DFT results

crystal & space group & system & theory & remark & result \\
\hline
POI2 → PI2 + O (gas phase) & - & - & r2SCAN-D4//ωB97X-D3(BJ) & not checked against measurements & bond cleavage energy at 0 K 5.04 eV \\
the product complex of the gas-phase silylation Al(CH3)2Cl + Si2H6 → Al(SiH3)(CH3)Cl + SiH3CH3 & - & singlet & ωB97X-D3(BJ) & - & separation of the silicon and carbon atoms between which the reaction forms a bond 1.85 Å; Mayer bond order (MBO) of the Si–C bond created during the reaction 1.15 \\
(100) twin grain boundary of β-Ga2O3 & - & - & hybrid DFT (HSE06) & not checked against measurements & GB energy 0.014 J/m² \\
rutile TiO2 with 1 Mg for Ti and 2 Sb for Ti in 8 formula units & - & lowest arrangement found, stress-free, space group Imm2, the ideal rutile cell's axes a ≤ b & PBEsol on r2SCAN+rVV10 geometries & this method missed its lab check & electronic dielectric constant along a 5.67; electronic dielectric constant ε_∞ along b 5.67; high-frequency dielectric constant along c 6.33 \\
amorphous HfO2 with 6.7 OH/nm² & - & reaction O-H* + Hf(NMe2)4 → O-Hf(NMe2)3* + HNMe2 (Hf(NMe2)4 = tetrakis(dimethylamido)hafnium) at a full inhibitor layer of acetylacetone (enol) (bound by Hacac + OH* → C5H7O2* + H2O; 3.3 per nm²), less one molecule per cell,, at a gas pressure of 10 Pa, in a 1.19 nm² simulation cell & transition-state theory on r2SCAN+rVV10 & not checked against measurements; a surface atom is drawn up, over an unknown barrier; an unconfirmed saddle; one patch of a glass that a learned potential made; with estimated vibrations & k_B T² d ln k/dT for the reaction from the adsorbed state at 250 °C 1.37 eV; lg(A/s⁻¹) for the forward reaction of the adsorbed reactant, T = 250 °C 8.8; log10 of the forward rate constant from the adsorbed state (s⁻¹) at 250 °C -4.4; log10 of the backward rate constant (s⁻¹) at 250 °C 5.7; log10 of the reactive uptake coefficient at 250 °C -17.3 \\
the aqueous conversion of [Nb(C6H6O7)(OH)3] (distorted octahedral, singlet, ligand bound by 1 alcohol O and 2 carboxyl O, protonated at carboxyl O ×2) to [Nb(C6H6O7)(OH)3(H2O)] (octahedral, singlet, ligand bound by 1 alcohol O and 1 carboxyl O, protonated at carboxyl O ×2) & - & balanced by liquid water; ligand, in any protonation state: citrate & ωB97M-V/SMD//B3LYP-D4 with no outer waters & not checked against measurements & standard Gibbs free energy change at 25 °C 7.1 kJ mol⁻¹ \\
gas-phase reaction SnMe4 + H2O → SnMe3(OH) + CH4 & - & - & PBE0-D3(BJ) & not checked against measurements; the barrier from the reactants' complex may be much higher & one-step activation enthalpy at 298 K relative to the separated reactants 132.5 kJ mol⁻¹; single-step activation entropy from isolated reactants at T = 298 K, p = 1 bar -133 J/(mol K) \\
CCHC(a) → CHC(a) + C(a) on the ruthenium (0001) surface & - & - & r2SCAN+rVV10//rev-vdW-DF2 & not checked against measurements & ΔE of reaction with adsorbates at infinite separation -0.47 eV \\
amorphous InGaZnO4 (cooled at 3 K/ps) & - & O atom (bonded to 1 Ga and 2 Zn; 3.93 Å from the defect) at an O vacancy holding two H (charge +2; as one H on metal and a hydroxyl; the missing O was bonded to 2 In and 1 Ga; nearest metals Ga at 1.9 Å, In at 2.0 Å, In at 2.3 Å, Ga at 3.3 Å and Zn at 3.6 Å) & HSE06 on r2SCAN geometries & such values missed their lab check; a learned potential made the glass & oxygen-17 quadrupolar coupling C_Q 5.25 MHz \\
amorphous InGaZnO_x (In/Ga/Zn molar ratio 3/1/1) & - & 14 Zn atoms, defect-free quenched configuration #1 & r2SCAN with semicore states & such values missed their lab check; a learned potential made the glass & average magnitude of the ⁶⁷Zn quadrupole coupling constant C_Q over all Zn atoms 23.1 MHz; ⁶⁷Zn QCC C_Q (mean magnitude over the 10 atoms with oxygen coordination number 4) 20.7 MHz; ⁶⁷Zn QCC C_Q (mean magnitude over the 3 atoms with oxygen coordination number 5) 23.4 MHz \\
Ta & Im-3m & Si_i diffusion & DFT (r2SCAN) & not checked against measurements; activation energies built on it missed their lab check & activation energy for migration in three dimensions 0.44 eV \\
otherwise Cl-passivated Si(001)-2×1 surface with rebonded SB steps & - & reaction Br* + H* → HBr(g) (recombinative desorption) at two neighbouring rebonded atoms at a step's foot (Si-Br and Si-H), 4.73 nm² surface cell & HSE06-D3(BJ)//r2SCAN+rVV10 with a CCSD(T) cluster correction & not checked against measurements & reaction energy to the adsorbed products, before desorption 2.93 eV \\
hydroxylated bixbyite Y2O3(111), with 3.1 bridging OH per nm², after replacing 0.5 OH per nm² by Cl & - & 1.94 nm² cell & rev-vdW-DF2//r2SCAN+rVV10 & - & surface-modification-induced change in vacuum level relative to the electrostatic potential at the slab center 0.33 eV \\
two-atom system of uncharged P and Ir in free space & - & state: lowest found, energy reference: free atoms & scalar-relativistic ωB97M-V & not checked against measurements; lacks spin-orbit coupling, which matters here & pair interaction energy at an interatomic distance of 1.5 Å 5.421 eV; pair interaction energy at an interatomic distance of 1.6 Å 0.754 eV; pair interaction energy at an interatomic distance of 1.8 Å -3.386 eV; pair interaction energy at an interatomic distance of 2 Å -3.928 eV \\
amorphous Si3N4 with 4.3×10¹⁴ cm⁻² NH2 and 4.3×10¹⁴ cm⁻² NH & - & reaction N-H* + HfI4 → N-HfI3* + HI at a full inhibitor layer of butanal (bound by butanal → C4H8O*; 0.9 per nm²), at a gas pressure of 10 Pa, in a 1.16 nm² simulation cell & transition-state theory on HSE06-D3(BJ)//r2SCAN+rVV10 & not checked against measurements; its edge-sharing tetrahedra may be unusually reactive; one patch of a glass that a learned potential made; the slab has a lower form; with estimated vibrations & k_B T² d ln k/dT for the reaction from the adsorbed state at 250 °C 0.53 eV; log10 of the forward rate constant from the adsorbed state (s⁻¹) at 250 °C 8.0; log10 of the reactive uptake coefficient at 250 °C 0.0 \\
W on S's site in free-standing monolayer 2H-MoS2 & - & - & r2SCAN+rVV10 & such values missed their lab check & (0/−1) acceptor level above the valence band 1.71 eV; (0/−1) acceptor level below the conduction band 0.06 eV; CTL (0/-1) w.r.t. vacuum -4.46 eV \\
amorphous AlOF & - & reaction Al* + 3 F* + TMEDA(g) → Al vacancy + AlF3(TMEDA)(g) (TMEDA = tetramethylethylenediamine) at a top Al atom (originally bonded to 4 F and 2 O), in a rebuilt form of the surface, 1.39 nm² cell & HSE06-D3(BJ)//r2SCAN+rVV10 & not checked against measurements; one site of one small amorphous model & total reaction energy per atom removed 3.16 eV \\
Mo(110)-(2×1) with 0.5 ML of O in threefold hollow sites & - & surface Mo atom (bonded to O and 10 Mo, and to C of the adsorbate; 1.1 Å below the adsorbate-free surface's top heavy atom; one of 2 alike) beside reacted AlMe2(OiPr) (split into C4H10AlO (on Mo and O) and CH3 (on Mo)), adsorbed at an areal density of 0.89/nm² & r2SCAN+rVV10 & other products may be lower & bond length d(Mo-O) 2.23 Å; minimum Mo–Mo bond length 2.59 Å; max. Mo-Mo bond distance 3.29 Å; Mo–C bond length to the adsorbate 2.64 Å \\
the reaction SiCl3* → SiCl2* + Cl* on Co(0001) & - & - & RPBE//rev-vdW-DF2 & - & energy barrier for the surface reaction from the adsorbed initial state 0.13 eV \\
the reaction TiF2* + H* → TiF* + HF* on Si-terminated C49-TiSi2(021) (axes a < c < b) & - & - & harmonic transition-state theory on optB88-vdW//rev-vdW-DF2 & the same calculation in rev-vdW-DF2 missed its lab check on barriers; the saddle is only one stage's, and another may be higher; DFT didn't follow the whole path & log10 of the reverse rate coefficient in s⁻¹ per surface site at 300 °C, for unit coverages of the reacting species 10.5 \\
the second intermediate in the aqueous cleavage of the In-O bond of In(OH)2(H2O)-OIn(OH)2(H2O) (a cluster model of In2O3) by H2O2 (keeping its O-O bond) & - & 3 further explicit waters, etchant at 1 mol/L, a path on which the metal first binds the new group; at this point: with the bond whole and a new group other than water on the metal & ωB97M-V/SMD//B3LYP-D4 & - & Wiberg bond order (WBO) of the indium–oxygen bond to the leaving group 0.35; IAO charge on the central In atom 1.56 e; IAO partial charge of the leaving oxygen atom -0.91 e \\
NH3-assisted oxidation by H2O2 in water of the Si-Ge bond in a Si(GeH3)(OH)2-GeH3 cluster representing SiGe & - & stepwise oxidation mechanism, with 3 additional explicit waters, etchant as a preformed complex at 1 M & r2SCAN-D4/SMD//B3LYP-D4 & this method missed its lab check & ΔG of the reactant complex vs. separated reactants (25 °C) 3.3 kJ mol⁻¹; ΔG‡(TS1) vs. separated reactants (Si–O formation + H transfer, 25 °C) 32.9 kJ mol⁻¹; G(adduct intermediate) − G(separated reactants) at 25 °C 17.2 kJ mol⁻¹; relative Gibbs energy of TS2 at 25 °C (forming Ge–O, breaking Si–Ge and O–O, transferring H, separated reactants = 0) 7.4 kJ mol⁻¹; Gibbs free energy of the product complex relative to the separated reactants at 25 °C -446.6 kJ mol⁻¹ \\
the reaction B2* → 2 B* on Si-terminated tetragonal WSi2(112) & - & - & harmonic transition-state theory on r2SCAN+rVV10//rev-vdW-DF2 & the same calculation in rev-vdW-DF2 missed its lab check on barriers; an adsorbed atom has sunk below the surface; the surface itself rearranges; the barrier may be too low, as DFT didn't follow the whole path & log10 of the reverse rate coefficient in s⁻¹ per surface site at 300 °C, for unit coverages of the reacting species 1.7 \\
SiO2(101) (α-cristobalite, single SiOH: 4.9 nm⁻²) & - & C atom (in a molecule with no bond to the surface; bonded to 3 H and C) of intact adsorbed BuNH2, adsorbed at an areal density of 0.61/nm² & r2SCAN on r2SCAN+rVV10 geometries & - & C Bader charge (ground state) 0.00 e; q_Bader(C) with the core hole (hole charge included) -1.11 e; Bader electrons gained by the adsorbate upon core-hole creation (overestimates the charge transfer) 0.04 \\
Mo3Al & Pm-3n & off-center N_Al & RPBE + defect scattering theory & not checked against measurements & residual resistivity increase per at.% of defects, dilute limit 28.7 μΩ cm per at.% \\
clean Ir(111) & - & reaction aniline → C6H6N* + H* (by C-H scission), 1.02 nm² supercell & rev-vdW-DF2//r2SCAN+rVV10 & r2SCAN+rVV10 missed its lab check on barriers & activation barrier from the adsorbed state 1.31 eV; energy of the transition state with respect to the separated reactants -1.10 eV \\
gas-phase dissociative ionization e⁻ + SnHEt → SnEt⁺ + H + 2 e⁻ & - & - & ωB97M-V//ωB97X-D3(BJ) & not checked against measurements & 0 K thermochemical threshold energy 9.27 eV \\
N-doped amorphous Ga-Zn-O (one N_O, Ga:Zn = 2:1) & - & on a threefold-coordinated O site with Ga neighbors at 1.85, 1.90 and 1.90 Å in the pristine host & HSE06 (relaxed in HSE06) & a learned potential made the glass; not checked against measurements, and a related check on crystals missed; the RPA puts such levels lower in energy; one site in one model & (+1/−1) transition level below the conduction band 1.55 eV \\
the reaction Al(CH3CH(CH2)CH3)2(CH2CHCH2)* → Al(CH3CH(CH2)CH3)(CH2CHCH2)* + CH3CH(CH2)CH3* on Al/Co-terminated CoAl(110) & - & - & rev-vdW-DF2 & this method missed its lab check; a bond is so stretched that an adsorbate may be little more than its pieces; the program warned about an electronic state & energy barrier for the surface reaction from the adsorbed initial state 0.36 eV \\
gaseous SiI2 & - & 10 Pa in 100 Pa N2 & unimolecular rate theory on CCSD(T)//PBE0-D3(BJ) & the same calculation in ωB97M-V missed its lab check on main-group rates & log10 of the upper-bound overall first-order rate of one-step unimolecular decomposition in s⁻¹ at 100 °C -27.0; log10 of the upper-bound overall first-order rate of one-step unimolecular decomposition in s⁻¹ at 200 °C -19.3; log10 of the upper-bound overall first-order rate of one-step unimolecular decomposition in s⁻¹ at 300 °C -14.4; log10 of the upper-bound overall first-order rate of one-step unimolecular decomposition in s⁻¹ at 400 °C -10.9 \\
LaCuSi & P6_3/mmc & geometry optimized at the r²SCAN level & LAK & - & resistivity–mean free path product for transport along a, constant-λ approximation 33.1 ×10⁻¹⁶ Ω m²; (ρ₀λ)_c, constant mean free path 79.7 ×10⁻¹⁶ Ω m²; ρλ (constant λ, from direction-averaged σ) 41.1 ×10⁻¹⁶ Ω m² \\
clean W(110) & - & C atom (bonded to 3 H and Si; one of 3 alike) of intact adsorbed SiMe3Cl, adsorbed at an areal density of 0.88/nm² & PBEsol ΔSCF on r2SCAN+rVV10 geometries & not checked against measurements; at best metastable, as a reacted form is lower & C 1s core-electron binding energy shift (ΔCEBE) from C attached to 3 H and one Si in an isolated Si(CH3)3Cl molecule after adding the work function of the surface without adsorbate -0.93 eV \\